chalcopyrite CuGaSe2 (I-42d) | hybrid DFT (HSE06) | calculated E$_g$ 1.31 eV; vs observed: band gap 1.67 eV (chalcopyrite)
BiSbTe3, neutral Bi-on-Te antisite (next to 2 Bi and 1 Sb) in a sheet, 20-atom cell | DFT-PBEsol | calculated largest energy gap near the Fermi level 0.636 eV | calculated gap between the highest occupied and lowest unoccupied levels 0.000 eV
ordered In$_{0.5}$Ga$_{0.5}$N (Pmc2$_1$), (010) face, film thickness 11.7 Å | DFT-PBEsol | ionization energy 5.16 eV
B2 IrAl (Pm-3m), Fe substituting for Al, 1 in 16 | RPBE (remark: doubtful: it includes the strain energy of another functional's geometry) | substitutional energy 1.77 eV